Simulation summary

- γ2-Mn5Al8 (#160): DFT-r2SCAN spin polarisation of the current, negative for the minority spin -3 %, lowest plasma frequency of any direction 1.50 eV, highest plasma frequency of any direction 1.67 eV, resistivity times mean free path 39.2 10⁻¹⁶ Ω m², resistivity times mean free path, along the best axis 37.5 10⁻¹⁶ Ω m², resistivity times mean free path, along the worst axis 43.0 10⁻¹⁶ Ω m²
- Cu2ZnSiS4 (Pmn21): DD-r2SCANH with spin-orbit coupling calculated band gap 3.04 eV [observed: band gap = 3.04 eV (orthorhombic, wurtzite-derived)]
- Cd2ZnTe3 (#9), Tl_Cd: the study of a defect (r2SCAN+rVV10, against HSE06's band edges, with one trapped carrier's self-interaction removed) defect's formation energy in mid-gap, under the growth that favours it 0.67 eV, defect's formation energy in mid-gap on its cheapest site, under the growth that favours it 0.67 eV
- CuSbSe (#62): DFT-r2SCAN volume 24.8 Å³ per atom
- Rh3Te4 (#12): r2SCAN+rVV10 density 8.89 g/cm³, energy above competing phases 3 meV/atom, cohesive energy 4.36 eV/atom, states at Fermi level 0.41 per eV per atom
- W15Mo16Rh (#216): DFT-r2SCAN volume 15.7 Å³ per atom
- Rb2CdGeTe4 (#121): DFT-r2SCAN net moment 0.00 μB per atom
- Ta2CuGa3 (#194): DFT-r2SCAN energy of formation -0.28 eV per atom
- Ca3Mg4Au4 (Immm): DFT-r2SCAN net moment 0.00 μB per atom
- Y5Se3(011) slab (#62): DFT-r2SCAN surface energy 0.55 J/m²
- CaZn2Ga (Amm2), (001) surface: RPBE (remark: relaxed again to a volume 9% larger than its try's) adsorption energy of N by RPBE -0.51 eV
- Ca2MgPd2 (Immm), (112) surface: the study of adsorption in the RPA (on RPBE's orbitals and structures) energy of CO on one atom less that at its best other site, in the RPA -0.05 eV, energy of H on one atom less that at its best other site, in the RPA -0.05 eV
- KZnP (P63/mmc), (11-23) surface: DFT-r2SCAN surface energy 0.55 J/m²
- Y12Bi3PaO28 (C2/m): r2SCANh net moment 0.00 μB per atom
- Cu2GaBSe4 (#82): DFT-r2SCAN density 5.63 g/cm³, energy above competing phases 36 meV/atom, cohesive energy 3.74 eV/atom
- PrNb2Ir2(104) slab (#139): DFT-r2SCAN surface energy 1.87 J/m²
- Co4Ni15Ge (#123), C_i: DFT-r2SCAN binding energy of one added C atom -1.03 eV, volume that one added C atom takes up 6.2 Å³, change of the cell's net moment with one C atom added -2.36 μB
- NbPdTe2 (#14): r2SCAN+rVV10, harmonic lowest optical phonon at Γ (negative if imaginary) by r2SCAN 50 cm⁻¹, highest phonon at Γ without the LO shift by r2SCAN 233 cm⁻¹, lowest phonon among the waves that double the cell (negative if imaginary) by r2SCAN 11 cm⁻¹, most imaginary phonon (negative, or 0 if there is none) by r2SCAN 0 cm⁻¹, top of the phonon spectrum by r2SCAN 233 cm⁻¹, mean phonon frequency by r2SCAN 132 cm⁻¹
- YSb3Se6(10-1) slab (#11): r2SCAN+rVV10 surface energy 0.26 J/m²
- M-type HoTaO4: DFT-r2SCAN volume 12.1 Å³ per atom
- ZrNbN3 (Pnma): DFT-HSE06 energy of formation -1.25 eV per atom
- TiW7(001) slab (#123), sites: 1: RPA, on RPBE's structures adsorption energy of H in the RPA -0.97 eV, adsorption energy of OH in the RPA -1.83 eV, adsorption energy of H less that of OH in the RPA 0.86 eV
- CeNi2Si2(001) slab (#139): DFT-r2SCAN surface energy 1.77 J/m²
- TiTaSe4(001) slab (#10): optB86b-vdW surface energy 0.22 J/m²
- DyCd3 (#63): DFT-r2SCAN (remark: 4f moments left out) net moment 0.00 μB per atom
- TeSe2O6 (#14): r2SCAN+rVV10 density 4.45 g/cm³, energy above competing phases 79 meV/atom, cohesive energy 3.58 eV/atom
- Ti3AsN (Cmcm): DFT-r2SCAN shear modulus 104 GPa, Young's modulus 263 GPa
- LaSnBi (P4/nmm): r2SCAN+rVV10 volume 31.3 Å³ per atom
- LiNbO3-type MgSnO3: DFT-r2SCAN density 5.70 g/cm³, energy above competing phases 6 meV/atom, cohesive energy 5.01 eV/atom
- BiSc6S4 (#194): r2SCAN+rVV10 bulk modulus 90 GPa
- NaPtCu (#129): r2SCAN+rVV10 bulk modulus 49 GPa
- ordered PbHf0.5Zr0.5O3 (#8): DFT-r2SCAN net moment 0.00 μB per atom